Simulation summary

beta-aluminium telluride (P2_1/c); r²SCAN+rVV10; hole effective mass m_h* at 4° from [100]: 0.60 mₑ; hole effective mass along the b axis: 6.7 mₑ; hole mass 4° off the ab-plane normal: 8.7 mₑ
Tb3Si2O6Cl5 (C2/m); DFT (r2SCAN); hole effective mass along the b axis: 3.3 mₑ; m_h at 8° to [001]: 5.0 mₑ; m_h at 8° to the (100) plane normal: 15 mₑ
HfPbCl6 (P-31c); r²SCAN+rVV10; m* of holes parallel to the (001) plane: 3.5 mₑ; c-axis hole effective mass: 3.6 mₑ
GaCuLaCaO5 (Cm); DFT (r2SCAN); m_h* normal to the bc plane: 0.28 mₑ; c-axis hole effective mass: 0.92 mₑ